Computed values

Formula & Space group & System & Functional & Remark & Result \\
\hline
ZnCdSeTe & P-4m2 & 2 + 2 superlattice & PBE+D3(BJ) & - & m$_e$* 0.06 m₀ \\
Ga2SeS & - & sheet, two layers, turned 180°, S over Ga & r2SCAN+rVV10 & doubtful & conduction band minimum below the vacuum level 3.70 eV \\
PtO$_2$ & - & 2D sheet, 180°-twisted bilayer with O directly above non-interfacial O & rSCAN & - & conduction band minimum below the vacuum level 5.64 eV \\
HfSnGeSiO$_8$ & Cmm2, no. 35 & superlattice with a 1 + 1 repeat & MACE-MPA-0 (machine-learned potential) & - & K$_0$ 214 GPa \\
MgCdSe2 & I-42d & - & DFT-PBEsol & - & m$_e$* 0.14 m₀ \\
LaCeCu$_2$Sn$_2$ & P$\bar{6}$m2, no. 187 & superlattice with a 2 + 2 repeat & SevenNet-0 (machine-learned potential) & - & K$_0$ 61 GPa \\
ordered Hg$_{0.5}$Zn$_{0.5}$Se & P6$_3$mc, no. 186 & - & PET-OMat-S (machine-learned potential) & - & cell volume per atom 27.1 Å³ per atom \\
ordered In$_{0.5}$Ga$_{0.5}$Te & - & 2D sheet, bilayer, 180° twist, Te on top of Te & HSE06@PBE & doubtful & IP 5.38 eV \\
BaAgBi & P6$_3$/mmc, no. 194 & - & PET-OMAD-S (machine-learned potential) & - & isotropic shear modulus μ (Hill approximation) 22.60 GPa; E$_{VRH}$ 55.99 GPa; elastic constant C$_{11}$ 87.31 GPa; elastic constant C$_{12}$ 28.93 GPa; elastic constant C$_{13}$ 19.95 GPa; elastic constant C$_{33}$ 38.60 GPa \\
ordered Zr$_{0.5}$Ti$_{0.5}$NbSi$_2$ & Pmmm, no. 47 & superlattice with a 1 + 1 repeat & DFT (r2SCAN) & - & density of states N(E) averaged over approximately E$_F$ ± 0.4 eV 0.447 states/eV per atom \\
ordered Hf$_{1.5}$Zr$_{1.5}$CN & R32, no. 155 & superlattice with a 1 + 1 repeat & LAK & doubtful: it includes the strain energy of another functional's geometry & formation energy per atom -1.08 eV atom⁻¹ \\
BaEuCoAgAs$_2$ & Pmm2, no. 25 & superlattice with a 1 + 1 repeat & DFT-PBEsol & - & mass per unit volume 7.191 g/cm^3; average nearest-neighbour interatomic distance 2.658 Å; unit-cell edge length a 4.210 Å; b-axis length 4.514 Å; unit-cell edge length c 7.363 Å; mean bond length at the Ba site for 12-fold coordination 3.310 Å \\
PtSSe & - & sheet, two layers, parallel, Se over Se & PBE+D3(BJ) & doubtful & IP 5.67 eV \\
Ge$_2$SbBiSe$_5$ & - & 2D sheet, 2L, θ = 180°, Se atop Sb & rev-vdW-DF2 & - & unit-cell edge length a 4.046 Å; average nearest-neighbour interatomic distance 2.825 Å; distance between the outermost atomic planes 29.84 Å; center-to-center interlayer distance 16.32 Å \\
FeCo$_2$Ni & P3m1, no. 156 & - & SevenNet-0 (machine-learned potential) & - & formation energy per atom 0.07 eV atom⁻¹ \\
CuNi & P4/nmm & 2 + 2 superlattice & MEAM (force field) & - & cell volume per atom 11.3 Å³ per atom \\
ordered Hf$_{0.5}$Zr$_{0.5}$N & P$\bar{6}$m2, no. 187 & - & MACE-MPA-0 (machine-learned potential) & - & cell volume per atom 12.0 Å³ per atom \\
VGeSi & F222, no. 22 & - & SevenNet-l3i5 (machine-learned potential) & - & isotropic shear modulus μ (Hill approximation) 78.23 GPa; E$_{VRH}$ 203.8 GPa; highest zone-center phonon frequency of the computed cell 391.7 cm^-1 \\
WS2 & - & sheet, two layers, parallel, S over S & PBE+D3(BJ) & - & adhesion energy between the two layers 0.356 J/m2 \\
InS & - & 2D sheet, 180°-twisted bilayer with S in the hollow position & DFT (LDA) & - & conduction band minimum below the vacuum level 5.09 eV \\
Ni2SnBi & P-6m2 & 3 + 3 superlattice & DFT-PBEsol & - & cell volume per atom 17.8 Å³ per atom \\
ordered In$_{0.5}$Ga$_{0.5}$Se & - & 2D sheet, 2L, θ = 180°, Se atop In & PET-MAD-S 1.6+D3(BJ) (machine-learned potential) & - & adhesion energy between the two layers 0.287 J/m2 \\
ordered Cd$_{0.5}$Zn$_{0.5}$S$_{0.5}$Se$_{0.5}$ & P3m1, no. 156 & - & DFT (LDA) & - & m$_e$* 0.10 m₀ \\
ordered GeS$_{0.25}$Se$_{0.25}$Te$_{0.5}$ & Pm, no. 6 & - & r2SCAN+rVV10 & - & directionally averaged hole effective mass (harmonic mean) 0.212 m₀ \\
FeB-type HfSi & - & - & DFT-PBEsol & - & density of states N(E) averaged over approximately E$_F$ ± 0.4 eV 0.275 states/eV per atom \\
InGa$_2$N$_3$ & Imm2, no. 44 & - & PBEsol+D3(BJ) & doubtful: it includes the strain energy of another functional's geometry & formation energy per atom -0.38 eV atom⁻¹ \\
Bi$_2$SeTe$_2$ & - & 2D sheet & HSE06@PBE & doubtful & conduction band minimum below the vacuum level 4.58 eV \\
WO$_2$ & - & 2D sheet & DFT (LDA) & - & calculated electronic band gap 1.39 eV \\
ordered CsCaBr$_{1.5}$Cl$_{1.5}$ & P$\bar{6}$m2, no. 187 & superlattice with a 1 + 1 repeat & PET-OMAD-S+D3(BJ) (machine-learned potential) & - & cell volume per atom 31.8 Å³ per atom \\
ordered ZnS$_{0.5}$Te$_{0.25}$Se$_{0.25}$ & I$\bar{4}$2m, no. 121 & - & DFT-PBEsol & - & formation energy per atom -0.64 eV atom⁻¹ \\
ordered NbS$_{0.5}$Se$_{0.5}$Te & P3m1, no. 156 & - & DFT-PBE & doubtful: it includes the strain energy of another functional's geometry & formation energy per atom -0.73 eV atom⁻¹ \\
Al$_4$N$_2$PAs & Pm, no. 6 & - & DFT-PBEsol & - & density of states N(E) averaged over approximately E$_F$ ± 0.4 eV 0.086 states/eV per atom \\